DFT results

According to HSE06, Pb7Sn3 [C2/m] (+1% biaxial strain in the (001) plane) has a volume of 30.2 Å3/atom.
At the optB88-vdW level, BrI3Sn [P2_1] (remark: doubtful: it includes the strain energy of another functional's geometry) shows a ΔHf of -0.76 eV atom⁻¹.
According to r²SCAN, Cs2SrZnBr6 [Fm-3m] has a ΔHf of -1.96 eV atom⁻¹.
At the HSE06+D3(BJ) level, TaNbCSe2 [C2/m] shows a ΔHf of -0.94 eV atom⁻¹.
According to MS2, YInGa2N4 [I-4] (-1.2% biaxial strain in the (001) plane) has a calculated bandgap energy of 1.47 eV.
According to rVV10, Au7Sn [Fm-3m] has an average DOS within approximately ±0.2 eV of the Fermi level of 0.316 states/eV per atom.
At the PBEsol level, CdHg2SSeTe [P2_1] shows a transverse elastic wave velocity in the polycrystal of 1.413 km/s and a θD from elastic constants of 154.2 K.
At the PBEsol level, NaRbBi2S4 [C2] shows a static relative permittivity of 29.6.
According to PBEsol, InS2Y [P6_3/mmc] has a hole eff. mass (directional harmonic avg.) of 0.281 m₀, a Voigt–Reuss–Hill shear modulus of 26.54 GPa, a Young's modulus (Voigt–Reuss–Hill average) of 67.19 GPa, an elastic constant C11 of 80.51 GPa and an elastic constant C12 of 27.43 GPa.
According to r²SCAN, C3NbTaTi [P4mm] has a ΔHf of -0.85 eV atom⁻¹.
According to HSE06, BaBiO6P [P312] has a calculated bandgap energy of 2.95 eV.
At the PBEsol level, Ga2LaSr [Amm2] (remark: without LO-TO splitting) shows a top zone-centre optical mode of 184 cm^-1.
At the PBEsol level, Cd3Sn3S2Se4 [P-3m1] shows a Voigt–Reuss–Hill shear modulus of 27.27 GPa, a Young's modulus (Voigt–Reuss–Hill average) of 71.90 GPa, an elastic constant C11 of 97.81 GPa, an elastic constant C12 of 46.40 GPa, an elastic constant C13 of 52.37 GPa and an elastic constant C33 of 96.18 GPa.
At the HSE06 level, Cl4F2FrRu [P-1] (remark: not the ground state) shows a calculated bandgap energy of 1.52 eV.
At the HSE06 level, AuCd-type MoPt (-1.6% biaxial strain in the (010) plane) shows a calculated bandgap energy of 0.00 eV.
At the PET-OMAD-S (machine-learned potential) level, AlGaGe2Ta8 [P422] shows a volume of 16.6 Å3/atom.
At the SevenNet-l3i5 (machine-learned potential) level, CrN3Sc2 [I4/mmm] (remark: not the ground state) shows a volume of 10.7 Å3/atom.
According to SCAN+rVV10, VCu2Zn [P4/mmm] has a volume of 12.1 Å3/atom.
According to optB88-vdW, Au2GeSb [R-3m] (remark: doubtful: it includes the strain energy of another functional's geometry) has a ΔHf of 0.01 eV atom⁻¹.
At the PET-OMAD-S (machine-learned potential) level, In3Sn [Pmmn] (remark: doubtful: it relaxed to a cell whose proportions differ from the given one's by over 8%) shows a Voigt–Reuss–Hill shear modulus of 5.41 GPa, a Young's modulus (Voigt–Reuss–Hill average) of 15.57 GPa, a ν_VRH of 0.440, a longitudinal acoustic velocity (polycrystalline average) of 2.600 km/s, a transverse elastic wave velocity in the polycrystal of 0.854 km/s and a θD from elastic constants of 97.76 K.
According to PBEsol, Co5Ir [C2/m] has a lowest ω_opt(Γ) (< 0 if imaginary) of 113.6 cm^-1.
At the MACE-MPA-0 (machine-learned potential) level, MnNiPtSc [F-43m] shows a lowest ω_opt(Γ) (< 0 if imaginary) of 89.88 cm^-1.
According to r²SCAN, BiCuLi2 [F-43m] has a ρ_calc of 7.005 g/cm3, a mean NN distance of 2.804 Å, a cell parameter a of 6.476 Å and a mean distance between the bismuth site and the 8 closest atoms of 2.804 Å.
According to MACE-MPA-0 (machine-learned potential), CsNaMg2As2 [P4mm] (remark: without LO-TO splitting) has a top zone-centre optical mode of 270 cm^-1.